[r2SCAN meta-GGA] SrNi₄As₃ (space group #123) (remark: metallic, and in good metals electrons carry most of the heat): bulk modulus divided by modulus of rigidity = 3.28, longitudinal speed of sound = 4.39 km s⁻¹, transverse sound velocity = 2.04 km s⁻¹, Debye-averaged speed of sound = 2.30 km s⁻¹, Debye temperature (Θ_D) = 269 K, κ_min = 0.72 W/m-K
[r2SCAN+rVV10] TiAsS₄ (space group #10) (remark: metallic, and in good metals electrons carry most of the heat): bulk modulus divided by modulus of rigidity = 1.63, longitudinal speed of sound = 4.52 km s⁻¹, transverse sound velocity = 2.62 km s⁻¹, Debye-averaged speed of sound = 2.91 km s⁻¹, Debye temperature (Θ_D) = 319 K, κ_min = 0.74 W/m-K